- m-zirconia, Cu substituting for Zr, charge 0, spin 1/2, about C1 symmetry, nucleus: Zr with 7 O at 2.08 to 2.18 Å, 2.08 Å from the atom with the most spin: DFT-HSE06 (remark: not checked against measurements) quadrupole coupling eQVzz/h of ⁹¹Zr -40.7 MHz, field-gradient asymmetry η 0.15
- HfZrO4 (space group Pc), Cu on Hf's site, polar orthorhombic phase, Hf and Zr in alternate (001) planes, charge +1, spin 2, about C1 symmetry, nucleus: Zr with 7 O at 2.04 to 2.30 Å, 3.62 Å from the atom with the most spin: DFT-HSE06 (remark: not checked against measurements; this charge is never the stable one; a lower, rearranged state exists) quadrupole coupling eQVzz/h of ⁹¹Zr 20.2 MHz, field-gradient asymmetry η 0.82
- ZrSiO$_{4}$ (zirconium silicate) (space group I4$_{1}$/amd), Zr vacancy defect, charge +1, spin 1/2, about C1 symmetry, nucleus: Zr with 8 O at 2.09 to 2.30 Å, 4.21 Å from the atom with the most spin: r²SCAN on HSE06 geometries (remark: the state is in doubt) quadrupole coupling eQVzz/h of ⁹¹Zr -27.1 MHz, net spin on the atom (in its Voronoi cell) 0.000 electrons
- quartz (silica) (space group P3$_{2}$21), Zr–O defect pair ($\mathrm{Zr_{Si}}$–$\mathrm{O_{i}}$), charge +2, spin 1, about C1 symmetry, nucleus: Zr with 5 O at 1.89 to 2.36 Å, part of the defect, 3.45 Å from the atom with the most spin: PBEsol on HSE06 geometries (remark: the sign means little, as η is near 1) quadrupole coupling eQVzz/h of ⁹¹Zr 30.7 MHz